Calculated properties

DD-RSH-CAM predicts that the O interstitial in YAl3N4 (Cm, #8) (atomically ordered alloy) has a distance between O and its nearest neighbor N in the 0 charge state of 1.49 angstrom and a distance between O and its nearest neighbor Al in the -2 charge state of 1.73 angstrom.